Calculated properties

Crystal	Space group	Theory	Real permittivity ε′ at 633 nm	ε_2 at 633 nm
SrNi2RuGa4	R-3m, #166	r²SCAN	-4.8	17